Crystal & Symmetry & Case & Method & Remark & Computed VBM–CBM gap [eV] & measured \\
\hline
Y2Pt2Bi & P4/mbm & (100) surface, 11.8 Å film & DFT (r2SCAN) & - & 0.00 & - \\
CsBr & - & (10-10) thin film, about 13 Å thick, with Rb for the outermost Cs & HSEsol & - & 4.98 & - \\
(100) Mg$_{2}$ScCu surface & I4/mmm & 8.9 Å film & hybrid DFT (HSE06) & - & 0.00 & - \\
ZnSe & Pmmn & (010) surface, 12.3 Å film & HSE12s & - & 2.83 & bulk ZnSe (cubic (Td)): band gap 2.82 eV (single crystal, direct) \\
(110) Heusler TiPd$_{2}$In surface & - & 9.0 Å film & HISS+SOC & - & 0.00 & - \\
CaYCu$_{2}$Ga$_{4}$ & Amm2 & - & DFT (PBEsol) & - & 0.00 & - \\
(001) Co$_{5}$Pt$_{2}$ surface & C2/m & 11.4 Å film & HSEsol & - & 0.00 & - \\
(110) CuGaGe surface & F-43m & 8.2 Å film & HISS+SOC & - & 0.00 & - \\
(100) YFe$_{2}$GeP surface & I4mm & 5.8 Å film & DFT (PBEsol) & doubtful & 0.00 & - \\
Fr$_{9}$Bi$_{2}$Sb & Immm & - & DFT (r2SCAN) & - & 0.22 & - \\
MnRu5 & P2/m & - & PBEsol+DMFT & - & 0.00 & - \\
SrCdAsI & R-3m & sheet, 1 layer & HSE06+D3 & - & 1.45 & - \\